Calculated properties

Compound; Symmetry; Method; Total magnetic moment per atom [Bohr magnetons per atom]
zirconium niobium boride ZrNbB4; P6/mmm, no. 191; DFT (r2SCAN); 0.0
Mn2NH; P4/mmm, no. 123; DFT (r2SCAN); 0.1
Na2ZnSiS4; I-4, no. 82; DFT (r2SCAN); 0.0
ZrSCl; Pmmn, no. 59; r2SCAN+rVV10; 0.0
Li2MgTl; F-43m; DFT (r2SCAN); 0.0
barium iridium phosphide BaIrP; P213, no. 198; DFT (r2SCAN); 0.0
cesium copper oxide CsCuO; Cmcm, no. 63; r2SCAN+rVV10; 0.0
β-GaS; P63/mmc, no. 194; vdW-DF-cx; 0.0
Sb2(NH3)O3; P31m, no. 157; r2SCAN+rVV10; 0.0
InOBr; Pmmn, no. 59; r2SCAN+rVV10; 0.0
lithium gold fluoride LiAuF4; P42/m, no. 84; r2SCAN+rVV10; 0.0
scandium phosphide ScP3; Im-3, no. 204; DFT (r2SCAN); 0.0
W2Re2Al11 intermetallic; P-1, no. 2; DFT (r2SCAN); 0.0
lead iodide PbI2; Pnnm, no. 58; r2SCAN+rVV10; 0.0
RbNa2BN2; Immm, no. 71; DFT (r2SCAN); 0.0
scandium rhodium germanide ScRhGe; Pnma, no. 62; r2SCAN+rVV10; 0.0